Q: What does DFT-r2SCAN give for the (103) face of Ag2PdO3 (Imma, #74) (remark: perhaps lowered by a distortion)?
A: The surface formation energy is 0.44 J/m2.